Pb₂Sn₄S₃Se₃ (P3m1, no. 156) by DFT-HSE06 → theoretical energy of the lowest unoccupied state relative to the highest occupied state 0.091 eV
HfTa2Pt2S10 (P-1), As substituting for S (next to 1 Hf and 2 Ta), 1 in 20 by optPBE-vdW (remark: doubtful: it includes the strain energy of another functional's geometry) → ΔE_sub 1.80 eV